DFT results

compound & case & method & remark & ε(+1/-1) − E_VBM, Al0.25Ga0.75N [eV] & energy from the +1/-1 defect transition level up to the Al0.25Ga0.75N CBM [eV] & (+1/-1) charge transition level above the VBM of amorphous Al2O3 [eV] & depth of the (+1/-1) defect level below the conduction band edge of amorphous Al2O3 [eV] \\
\hline
near-interface H interstitial at Al2O3 on Al0.25Ga0.75N(0001) & z = 4.6 Å into the a-Al2O3 from interface 2, Al0.25Ga0.75N N face (000-1) against amorphous Al2O3, coordination 1 O (q = +1) and 2 Al (q = -1) & HSE06 & one site in one model; its depth differs with its charge; this method missed its lab check & 3.19 & 0.53 & 3.85 & 1.59 \\